Computed values

Compound	System	Method	Result
TS of the protolysis WOF4(g) + CH3SH(g) → WO(CH3S)F3(g) + HF(g)	on the singlet potential energy surface	ωB97X-D3(BJ)	H-F distance (forming bond) 1.24 Å; H-F Mayer bond order (forming bond) 0.35
complex of Zr(SiCl3)F3 with HF resulting from gas-phase silyl group transfer between ZrF4 and SiHCl3	singlet spin state	ωB97X-D3(BJ)	H-F distance (bond that the reaction forms) 0.98 Å; H-F Mayer bond order (bond that the reaction forms) 0.79
TS of the protolysis RuF5(g) + HBr(g) → RuBrF4(g) + HF(g)	quartet PES	ωB97X-D3(BJ)	H-F distance (forming bond) 1.37 Å; H-F Mayer bond order (forming bond) 0.23
protolysis transition state (RuF5 + (CH3)3CNH2 → Ru((CH3)3CNH)F4 + HF, gas phase)	quartet PES	ωB97X-D3(BJ)	H-F distance (forming bond) 0.99 Å; H-F Mayer bond order (forming bond) 0.78
the transition state of the gas-phase protolysis TaF5 + CH3CH2OH → Ta(CH3CH2O)F4 + HF	singlet path	ωB97X-D3(BJ)	H-F distance (forming bond) 1.05 Å; H-F Mayer bond order (forming bond) 0.65
the gas-phase addition OsO4 + HF → OsO3(OH)F	-	ωB97X-D3(BJ)	H-F distance (broken bond, in the product) 1.94 Å; H-F Mayer bond order (broken bond, in the product) 0.03; Os-F distance (new bond in the product) 1.95 Å; Os-F Mayer bond order (new bond in the product) 0.70; H-O distance (new bond in the product) 0.97 Å; H-O Mayer bond order (new bond in the product) 0.94
the gas-phase protolysis NbF5 + CH3SH → Nb(CH3S)F4 + HF	-	ωB97X-D3(BJ)	H-F distance (new bond in the second product) 0.93 Å; H-F Mayer bond order (new bond in the second product) 0.97
reactant adduct in the vapor-phase protolysis step Ta(OH)3F2 + H2O → Ta(OH)4F + HF	singlet spin state	ωB97X-D3(BJ)	H-F distance (bond that the reaction forms) 2.33 Å; H-F Mayer bond order (bond that the reaction forms) 0.00